DFT results

Formula	Symmetry	Method	Result
AlGa$_{2}$AuAs$_{4}$	I$\bar{4}$2m	GFN1-xTB (tight binding)	elastic constant C44 22.17 GPa; Poisson's ratio (Hill average) 0.387; longitudinal speed of sound in a polycrystal 3.661 km/s; transverse speed of sound in a polycrystal 1.570 km/s; elastic Debye temperature 184.5 K
KNa2As	Fm-3m	DFT-PBEsol	elastic constant C44 16.82 GPa; Poisson's ratio (Hill average) 0.243; longitudinal speed of sound in a polycrystal 3.933 km/s; transverse speed of sound in a polycrystal 2.291 km/s; elastic Debye temperature 260.3 K
Al$_{4}$IrCaSi$_{2}$	P4/mmm	PET-OMAD-S (machine-learned potential)	elastic constant C44 54.81 GPa; Poisson's ratio (Hill average) 0.268; longitudinal speed of sound in a polycrystal 5.799 km/s; transverse speed of sound in a polycrystal 3.265 km/s; elastic Debye temperature 414.0 K
HgMgO$_{2}$	R$\bar{3}$m	PBEsol+D3(BJ)	elastic constant C44 -9.88 GPa